Calculated properties

- PbCs$_{2}$At$_{2}$Cl$_{2}$ in I4/mmm, no. 139: r²SCAN+rVV10 average volume per atom 43.9 A^3/atom